First-principles data

When bond cleavage in (CH₃)₂NNH₂* yielding CH₃N(CH₂)NH₂* and H* on the (111) facet of Rh after preadsorption of 1.9 C5H4Et per nm² (supercell area of 1.57 nm²) is calculated with RPBE//rev-vdW-DF2 (remark: the clean surface's cell may differ in width), the ΔEa,app (covered − clean), with gas-phase reference states is 0.58 eV.